First-principles data

gas-phase ion-pair formation e⁻ + ScCl2(NHtBu) → ScCl(NHtBu)⁺ + Cl⁻ + e⁻ by r2SCAN-D4//ωB97X-D3(BJ) (remark: not checked against measurements) → thermochemical threshold at 0 K 7.50 eV
gas-phase dissociative ionization e⁻ + Sn(NMe2)3 → Sn(NMe2)2 + NMe2⁺ (rearranged) + 2 e⁻ by B2GP-PLYP-D3(BJ)//ωB97X-D3(BJ) (remark: not checked against measurements) → thermochemical threshold at 0 K 6.51 eV